Calculated properties

clean (0001) surface of ruthenium, reaction HfCl4 → HfCl3* + Cl* at a full inhibitor layer of pivalic acid (bound by tBuCOOH → C5H9O2* + ½ H2; 3.8 per nm²), less one molecule per cell,, 1.57 nm² supercell by optB88-vdW//r2SCAN+rVV10 (remark: not checked against measurements; the inhibitors move aside, over an unknown barrier) → reaction energy with the products still adsorbed, referenced to the separated reactants -2.09 eV
clean (110) surface of molybdenum, reaction [C5HF6O2]* + Mo(CO)6 → [C5HF6O2]Mo(CO)5* + CO at a full inhibitor layer of hexafluoroacetylacetone (enol) (bound by Hhfac → C5HO2F6* + ½ H2; 2.6 per nm²), 1.54 nm² supercell by optB88-vdW//r2SCAN+rVV10 (remark: not checked against measurements) → reaction energy with the products still adsorbed, referenced to the separated reactants 2.50 eV, ΔE_r for non-interacting reactants going to non-interacting products 2.51 eV